First-principles data

Formula	Symmetry	Theory	Result
Zr₂CuGeSi₃	Cmcm, no. 63	DFT (r2SCAN)	unscreened intraband plasma energy 3.48 eV; lowest unscreened intraband plasma energy over electric-field directions 2.17 eV; lowest volume plasmon energy E_p 18.03 eV; fraction of incident sunlight absorbed by an opaque specimen 44 %; light transmittance τ_v of a 10 nm layer 18 %; width of the hyperbolic region 0.00 eV
BaZnIn4	Cmcm	DFT (r2SCAN)	unscreened intraband plasma energy 4.61 eV; lowest unscreened intraband plasma energy over electric-field directions 3.83 eV; lowest volume plasmon energy E_p 10.64 eV; plasmonic quality factor −ε_1/ε_2 at 633 nm 0.83; fraction of incident sunlight absorbed by an opaque specimen 26 %; light transmittance τ_v of a 10 nm layer 20 %
NiCo₃Te₈	R3̄m, no. 166	r2SCAN+rVV10	unscreened intraband plasma energy 3.70 eV; lowest unscreened intraband plasma energy over electric-field directions 2.10 eV; lowest volume plasmon energy E_p 18.47 eV; fraction of incident sunlight absorbed by an opaque specimen 49 %; light transmittance τ_v of a 10 nm layer 30 %; width of the hyperbolic region 0.00 eV
Ce6Mg23P	Fm-3m	DFT (r2SCAN)	unscreened intraband plasma energy 2.02 eV; lowest volume plasmon energy E_p 11.06 eV; plasmonic quality factor −ε_1/ε_2 at 633 nm 0.50; fraction of incident sunlight absorbed by an opaque specimen 34 %; light transmittance τ_v of a 10 nm layer 27 %; average interband ε₂ between 800 and 2500 nm 55
LaAgAl₃	I4̄m2, no. 119	DFT (r2SCAN)	unscreened intraband plasma energy 4.10 eV; lowest unscreened intraband plasma energy over electric-field directions 3.52 eV; lowest volume plasmon energy E_p 13.03 eV; fraction of incident sunlight absorbed by an opaque specimen 43 %; light transmittance τ_v of a 10 nm layer 18 %; width of the hyperbolic region 0.00 eV
Ta2NbV	P4/mmm	DFT (r2SCAN)	unscreened intraband plasma energy 5.39 eV; lowest unscreened intraband plasma energy over electric-field directions 4.75 eV; lowest volume plasmon energy E_p 14.20 eV; plasmonic quality factor −ε_1/ε_2 at 633 nm 0.12; fraction of incident sunlight absorbed by an opaque specimen 35 %; light transmittance τ_v of a 10 nm layer 24 %
Ca₂Cu₄InGa₃	P4̄m2, no. 115	DFT (r2SCAN)	unscreened intraband plasma energy 5.68 eV; lowest unscreened intraband plasma energy over electric-field directions 3.88 eV; lowest volume plasmon energy E_p 12.69 eV; plasmonic quality factor −ε_1/ε_2 at 633 nm 0.83; fraction of incident sunlight absorbed by an opaque specimen 27 %; light transmittance τ_v of a 10 nm layer 31 %
NiPtSb4	P2/m	DFT (r2SCAN)	unscreened intraband plasma energy 3.92 eV; lowest unscreened intraband plasma energy over electric-field directions 3.36 eV; lowest volume plasmon energy E_p 17.02 eV; fraction of incident sunlight absorbed by an opaque specimen 43 %; light transmittance τ_v of a 10 nm layer 13 %; width of the hyperbolic region 0.00 eV
ScTiB₄	Immm, no. 71	DFT (r2SCAN)	unscreened intraband plasma energy 5.10 eV; lowest unscreened intraband plasma energy over electric-field directions 4.98 eV; lowest volume plasmon energy E_p 21.33 eV; fraction of incident sunlight absorbed by an opaque specimen 49 %; light transmittance τ_v of a 10 nm layer 24 %; width of the hyperbolic region 0.00 eV
NbVNiRh	Pmmm, no. 47	DFT (r2SCAN)	unscreened intraband plasma energy 4.89 eV; lowest unscreened intraband plasma energy over electric-field directions 4.58 eV; lowest volume plasmon energy E_p 9.16 eV; plasmonic quality factor −ε_1/ε_2 at 633 nm 0.19; fraction of incident sunlight absorbed by an opaque specimen 35 %; light transmittance τ_v of a 10 nm layer 16 %
BiNi₂Te₃	R3̄m, no. 166	r2SCAN+rVV10	unscreened intraband plasma energy 4.34 eV; lowest unscreened intraband plasma energy over electric-field directions 3.22 eV; lowest volume plasmon energy E_p 17.54 eV; plasmonic quality factor −ε_1/ε_2 at 633 nm 0.32; fraction of incident sunlight absorbed by an opaque specimen 39 %; light transmittance τ_v of a 10 nm layer 28 %
Y₂Pd₃Ga₄Al	P4̄m2, no. 115	DFT (r2SCAN)	unscreened intraband plasma energy 5.23 eV; lowest unscreened intraband plasma energy over electric-field directions 3.23 eV; lowest volume plasmon energy E_p 13.85 eV; plasmonic quality factor −ε_1/ε_2 at 633 nm 0.71; fraction of incident sunlight absorbed by an opaque specimen 35 %; light transmittance τ_v of a 10 nm layer 40 %